First-principles data

PBEsol gives Fe5 Pt1 (No. 65) a total magnetic moment per atom of 2.33 μB/atom.

LDA (VWN) gives hcp magnesium metal (pressure: 6 GPa) (remark: doubtful) a near-Fermi-level density of states (DOS, window half-width ≈ 0.2 eV) of 0.343 states/eV per atom.